Task: estimate the rMS-RPBEl result for a Pb substitutional on In in intermetallic Ti2NbIn (space group Fm-3m) (site fraction 1/8) (remark: doubtful: it includes the strain energy of another functional's geometry).
Answer: substitution energy E_sub 0.26 eV

Task: estimate the SCAN+rVV10 result for an O substitutional on S in CuAu-ordered CuAlS2 (site fraction 1/32) (remark: doubtful: it includes the strain energy of another functional's geometry).
Answer: substitution energy E_sub -1.76 eV

Task: estimate the BEEF-vdW result for a vanadium substitutional on Pb in rutile PbO2 (site fraction 1/8).
Answer: substitution energy E_sub -4.67 eV

Q: What does r²SCAN+SOC give for a Ca substitutional on Mg (site 2 of 2) in Mg4ScSe5 (magnesium scandium selenide) (space group I4/mmm) (site fraction 1/20) (remark: doubtful: it includes the strain energy of another functional's geometry)?
A: The substitution energy E_sub is -1.66 eV.

Task: estimate the DFT (r2SCAN) result for a Pb substitutional on Tl in KTlI2 (potassium thallium iodide) (space group R-3m) (site fraction 1/7).
Answer: substitution energy E_sub 1.80 eV

Task: estimate the vdW-DF-cx result for a Rh substitutional on Si (site 2 of 2) in SiSe2 (space group P21/c) (site fraction 1/8) (remark: doubtful: it includes the strain energy of another functional's geometry).
Answer: substitution energy E_sub 1.76 eV

Task: estimate the DFT-PBEsol result for a Cd substitutional on Nb in rhombohedral KNbO3 (site fraction 1/7) (remark: doubtful: the cell isn't fully relaxed).
Answer: substitution energy E_sub 11.09 eV

Task: estimate the MACE-MPA-0+D3(BJ) (machine-learned potential) result for Ta substituting for Cu in Cu2CdSnTe4 (space group I-42m) (1 in 8).
Answer: substitution energy E_sub 2.10 eV

Q: What does PET-MAD-S 1.6 (machine-learned potential) give for a P substitutional on Te (site 1 of 2) in Y8GaTe4S3 (space group R-3m) (site fraction 1/8)?
A: The substitution energy E_sub is -0.27 eV.

Q: What does MS1 give for a Nb substitutional on Rh in intermetallic RhSn2 (space group I4/mcm) (site fraction 1/8) (remark: doubtful: it includes the strain energy of another functional's geometry)?
A: The substitution energy E_sub is 1.30 eV.

Q: What does rVV10 give for Bi substituting for Se (site 2 of 5) in Pt5SSe5Te4 (space group P3m1) (1 in 15)?
A: The substitution energy E_sub is -0.01 eV.

Task: estimate the TM result for a Zn substitutional on Ga in intermetallic NiGa4Al (space group I4/mcm) (site fraction 1/16) (remark: doubtful: it includes the strain energy of another functional's geometry).
Answer: substitution energy E_sub 0.33 eV

Q: What does r²SCAN-L give for a Cd substitutional on vanadium in NiV2S4 (nickel vanadium sulfide) (space group P-1) (site fraction 1/10) (remark: doubtful: it includes the strain energy of another functional's geometry)?
A: The substitution energy E_sub is 3.01 eV.

Task: estimate the DFT (r2SCAN) result for a N substitutional on C in Hf4ZrC4 (hafnium zirconium carbide) (space group I4/m) (site fraction 1/16) (remark: doubtful: two programs disagree under PBEsol).
Answer: substitution energy E_sub -1.83 eV

Q: What does DFT (LDA) give for Hg substituting for Al in BiAlO3 (space group P4mm) (1 in 8) (remark: doubtful: it includes the strain energy of another functional's geometry)?
A: The substitution energy E_sub is 8.94 eV.

Task: estimate the r²SCAN+rVV10 result for a Pb substitutional on Pt in CaPt2O4 (calcium platinum oxide) (space group P42/mmc) (site fraction 1/8).
Answer: substitution energy E_sub 0.08 eV

Task: estimate the PET-MAD-S 1.6 (machine-learned potential) result for a Cl substitutional on Te in rock salt SnTe (site fraction 1/16).
Answer: substitution energy E_sub -0.45 eV

Q: What does DFT-PBEsol give for Ga substituting for Zn in Mn3ZnC (space group Pm-3m) (1 in 7)?
A: The substitution energy E_sub is -0.69 eV.

Task: estimate the DFT (r2SCAN) result for a Te substitutional on I (3-fold site) in Zr6CI12 (space group R-3) (site fraction 1/24).
Answer: substitution energy E_sub 0.40 eV

Task: estimate the hybrid DFT (HSE06) result for a vanadium substitutional on Ge in Ge2As2Te5 (space group P-3m1) (site fraction 1/8) (remark: doubtful: it includes the strain energy of another functional's geometry).
Answer: substitution energy E_sub -1.74 eV

Q: What does PET-OMat-S (machine-learned potential) give for Hf substituting for Zr (8-fold site) in ZrNiCuAl (space group P-6m2) (1 in 8)?
A: The substitution energy E_sub is 0.05 eV.

Task: estimate the PET-OMat-S (machine-learned potential) result for a Hg substitutional on Zn in β-ZnC2O4 (site fraction 1/6) (remark: doubtful: it includes the strain energy of another functional's geometry).
Answer: substitution energy E_sub 2.61 eV

Task: estimate the SevenNet-0 (machine-learned potential) result for N substituting for C (site 2 of 8) in Hf3Ta4NbC8 (space group Cm) (1 in 24).
Answer: substitution energy E_sub -1.43 eV

Task: estimate the DFT (LDA) result for Re substituting for In (site 2 of 2) in epsilon-InSe (space group P-6m2) (1 in 16) (remark: doubtful: it includes the strain energy of another functional's geometry).
Answer: substitution energy E_sub 4.31 eV